First-principles data

Crystal	System	Functional	Remark	Result
gas-phase reaction SiH3(CH2SiMe3) → SiH3 + CH2SiMe3	-	r2SCAN-D4//PBE0-D3(BJ)	-	ΔH_diss(298 K) of the bond 339.0 kJ/mol
gas-phase reaction ZrF4(py) → ZrF4 + pyridine	py: pyridine	CCSD(T)//PBE0-D3(BJ)	not checked against measurements	ΔH_diss(298 K) of the bond 106.6 kJ/mol
gas-phase reaction ScHCl2 → ScCl2 + H	-	PBE0-D3(BJ)	not checked against measurements	ΔH_diss(298 K) of the bond 275.8 kJ/mol; entropy of reaction, ΔS_rxn (T = 298 K, P = 1 bar) 105 J/(mol K)
gas-phase reaction SiF3(OSiMe3) → SiF3 + OSiMe3	-	ωB97M(2)//PBE0-D3(BJ)	not checked against measurements	ΔH_diss(298 K) of the bond 608.5 kJ/mol